We ran ensemble Monte Carlo (on r2SCAN's valleys corrected by HSE06) on Zn2GeS4 [I-4] (bands: hse06, direction: fastest, kelvin: 300, field: 100, length: 50) and found that its electron mobility along the field by Monte Carlo is 280 cm²/(V s).

When LiMg2InTe4 [I-42m] is calculated with HSE06+D3, the volume is 31.6 Å³ per atom.

When pyrite-type magnesium ditelluride [Pa-3] is calculated with HSE, the calculated least direct gap is 1.83 eV.

When Ho3Pt4Al7 [C2/m] is calculated with r²SCAN, the volume is 18.0 Å³ per atom.

When Cu3In [Pmmn] is calculated with r²SCAN, the volume is 13.8 Å³ per atom.

When Dy2PdGa3(2 0 -1) surface [Cm] is calculated with r²SCAN, the surface energy is 1.07 J/m².

When CaY2Ge4O12 [Cmme] is calculated with r²SCAN, the shear modulus is 61 GPa and the Young's modulus is 158 GPa.

We ran r²SCAN on GaGeO2 [R-3m] and found that its bulk modulus is 151 GPa.

We ran AMSET without the carriers' screening of phonons (r2SCAN's bands fitted to HSE06's, with spin-orbit coupling) on Sr8P5I [I-4] and found that its mobility of holes at 600 K by AMSET is 6 cm²/(V s), its peak power factor with holes at 600 K by AMSET is 4.0 μW/(cm K²), its Seebeck coefficient with 10¹⁹ holes per cm³ at 600 K by AMSET is 401 μV/K, its peak figure of merit with holes at 600 K for an assumed lattice is 0.21, its mobility of holes at 600 K by AMSET along the second-best axis is 6 cm²/(V s) and its rate at which polar phonons scatter holes in the pure crystal at 600 K is 274.8 per ps.

When Li3Zn2SbO6 [C2/m] is calculated with r²SCAN, the formation energy is -1.88 eV per atom.

We ran r²SCAN on CuGaTe2 [P-4m2] (temperature: 300) and found that its lattice thermal conductivity in its best direction at 300 K by the Boltzmann equation in r2SCAN is 14.54 W/(m K), its mean lattice thermal conductivity with one isotope of each element at 300 K by the Boltzmann equation in r2SCAN is 14.04 W/(m K), its share of the heat-carrying phonons' scattering that is by four-phonon collisions at 300 K by the Boltzmann equation in r2SCAN is 16.6 %, its free path beyond which half of the heat is carried at 300 K by the Boltzmann equation in r2SCAN is 146.5 nm, its lattice thermal conductivity along a at 300 K by the Boltzmann equation in r2SCAN is 14.54 W/(m K) and its lattice thermal conductivity along b at 300 K by the Boltzmann equation in r2SCAN is 14.54 W/(m K). In the lab, CuGaTe2 (chalcopyrite, I-42d) shows a thermal conductivity of 0.064 W/(cm K).

When the (151) surface of V5Cr [Cmmm] is calculated with r2SCAN+rVV10, the work function is 4.38 eV.